Calculated properties

Ba2ZnSbS5 (space group Cmc21), 121Sb Mössbauer spectrum / r2SCAN+rVV10 / isomer shift at Sb nuclei (InSb standard): -3.74 mm/s / quadrupole coupling eQV_zz at the Sb site: 4.43 mm/s / zz component of the Sb electric-field-gradient tensor in its principal axis system: -10.1 ×10²¹ V/m² / electric field gradient asymmetry η at the antimony nucleus: 0.16
Zr$_{2}$Ni$_{2}$Cu (space group P4/mbm) / r²SCAN / zz component of the Zr electric-field-gradient tensor in its principal axis system: -3.38 ×10²¹ V/m² / electric field gradient asymmetry η at the zirconium nucleus: 0.53 / magnitude of e²qQ/h at the Zr site: 14.4 MHz / highest pure quadrupole resonance frequency of zirconium: 4.11 MHz / zz component of the Ni electric-field-gradient tensor in its principal axis system: 6.53 ×10²¹ V/m² / electric field gradient asymmetry η at the nickel nucleus: 0.30
LaHfTiIr$_{2}$ (space group I$\bar{4}$m2) / r²SCAN / unscreened free-carrier plasma energy ħω_p: 3.42 eV / unscreened plasma energy (minimum over polarisation directions): 2.92 eV / lowest-energy plasmon: 12.64 eV / plasmonic FOM (−Re ε/Im ε) at 633 nm: 0.12 / opaque-surface solar absorptance α$_{sol}$: 46 % / daylight transmittance of a 10 nm film: 28 %
Cu4ZrSe4 (space group I-42m) / r²SCAN / ⟨q$_{Bader}$⟩(Cu): 0.35 e / ⟨q$_{Bader}$⟩(Zr): 1.76 e / ⟨q$_{Bader}$⟩(Se): -0.79 e
MoSi2-type FeAl2 (space group I4/mmm) / r²SCAN / zz component of the Fe electric-field-gradient tensor in its principal axis system: -3.11 ×10²¹ V/m² / electric field gradient asymmetry η at the iron nucleus: 0.04 / zz component of the Al electric-field-gradient tensor in its principal axis system: -0.55 ×10²¹ V/m² / electric field gradient asymmetry η at the aluminum nucleus: 0.13 / magnitude of e²qQ/h at the Al site: 1.93 MHz / highest pure quadrupole resonance frequency of aluminum: 0.579 MHz
La$_{2}$Pt$_{15}$Au$_{2}$ (space group R$\bar{3}$m) / r²SCAN / energy width ΔE of the hyperbolic window: 0.00 eV / absorptive part ε$_{2}$ of the interband dielectric function averaged from 800 to 2500 nm: 55
Sr$_{2}$LaPaBi$_{4}$ (space group P2/m) / r2SCAN+rVV10 / ΔE$_{hull}$: 14 meV/atom / cohesive energy (E$_{coh}$): 4.09 eV per atom / mass density: 7.93 g cm⁻³ / energy of formation including the spin-orbit interaction: -0.961 eV per atom
Fe$_{3}$Al$_{13}$ (space group R3c) / r²SCAN / E$_{form}$: -0.16 eV per atom